compound & symmetry & functional & calculated Kane energy parameter of the lowest vertical band-to-band transition [eV] \\
\hline
Zn$_3$Mo$_4$S$_8$Cl$_6$ & P312, No. 149 & r2SCAN+rVV10 & 2.83 \\
CsBr$_2$Cl & R3m, No. 160 & r2SCAN+rVV10 & 0.02 \\